crystal, case, functional, remark, on-site force constant of Au along the softest direction [eV/Å²], intermediate principal on-site spring constant k_mid of gold [eV/Å²], on-site force constant of Au along the stiffest direction [eV/Å²]
Ga1 N1, "gold-on-gallium substitution, charge state -2", PBEsol, "from a small supercell, whose images affect the defect strongly; rough, as an atom is too loosely held to be harmonic", 3.2, 3.8, 11.3